compound; method; calculated band gap [eV]
melilite-type Ba2ZnGe2OS6; HSE06; 3.36